Calculations on rhombohedral ordered Zn0.2Cd0.8Se in R3m, No. 160 with LDA+U yield a theoretical E_gap of 0.37 eV.
With HSE06+D3(BJ), we obtain for TaSe2H in R3m a theoretical E_gap of 2.26 eV.
With DD-RSH-CAM, we obtain for monoclinic Ac2Cs2S3Se in Pm, No. 6 (+0.8% axial strain in the [100] direction) a theoretical E_gap of 4.25 eV.
Calculations on cubic CdF3In in Pm-3m, No. 221 (same cell size and shape as InZnF3) with evGW@r2SCAN yield a theoretical E_gap of 5.42 eV.
With r2SCAN0, we obtain for hexagonal AlHNaP in P63mc, No. 186 (5 GPa) a theoretical E_gap of 3.88 eV.
With hybrid DFT (HSE06), we obtain for Au3AgZn4 in R-3m (+2.25% shear strain between [0001] and [11-20]) a theoretical E_gap of 0.00 eV.
Calculations on tetragonal GaTi2Zn in I4/mmm, No. 139 with mBEEF yield a theoretical E_gap of 0.00 eV.
Calculations on perovskite potassium zinc fluoride (under biaxial strain of +1.5% in the (001) plane) with hybrid DFT (HSE06) yield a theoretical E_gap of 6.13 eV.
With HISS, we obtain for rhombohedral As2Ga4InSb3 in R3m, No. 160 (+1.5% axial strain in the [0001] direction) (remark: doubtful) a theoretical E_gap of 0.40 eV.
With r2SCAN+SOC, we obtain for cubic AlLi2Pt in F-43m, No. 216 a theoretical E_gap of 0.00 eV.
With HSEsol, we obtain for monoclinic C5Zr6 in C2/m, No. 12 (same cell size and shape as Ti6C5) a theoretical E_gap of 0.00 eV.
Calculations on monoclinic LaSb2Se2Y3 in Pm, No. 6 with DFT (r2SCAN) yield a theoretical E_gap of 0.00 eV.
With rev-vdW-DF2, we obtain for monoclinic NbPt2Se4Te2 in C2/m, No. 12 (same cell size and shape as VPt2Se4Te2) a theoretical E_gap of 0.00 eV.
With EV93, we obtain for tetragonal AgGaI4 in I-4, No. 82 (3 GPa) a theoretical E_gap of 2.33 eV.
Calculations on orthorhombic BiMoN3 in Cmcm, No. 63 with M06-SX yield a theoretical E_gap of 1.25 eV.
Calculations on tetragonal Hf3Zn in P4/mmm, No. 123 with hybrid DFT (HSE06) yield a theoretical E_gap of 0.00 eV.
Calculations on orthorhombic AsF3 (arsenic trifluoride) in Pna21, No. 33 with HSE06+D3(BJ) yield a theoretical E_gap of 6.85 eV.
With DD-RSH-CAM, we obtain for cubic CoSnTa in F-43m, No. 216 (same cell size and shape as VCoSn) a theoretical E_gap of 1.33 eV.
With DFT (LDA), we obtain for rhombohedral CdMgS5Zn3 in R3m, No. 160 (+1% axial strain in the [1-100] direction) a theoretical E_gap of 1.43 eV.
With RS-DDH+SOC, we obtain for ZnIn4P4Se in R3m a theoretical E_gap of 1.16 eV.
With GW (G0W0@HSE06), we obtain for tetragonal BLiO4Sn in I-4, No. 82 a theoretical E_gap of 5.97 eV.
With hybrid DFT (HSE06), we obtain for triclinic Rb2SSb2Te3 in P1, No. 1 a theoretical E_gap of 1.80 eV.
With MS1, we obtain for CaRuPtSi2 in I-4m2 a theoretical E_gap of 0.00 eV.
Calculations on orthorhombic Cu2Se2SiTe2Zn in Fmm2, No. 42 with LDA+U yield a theoretical E_gap of 0.19 eV.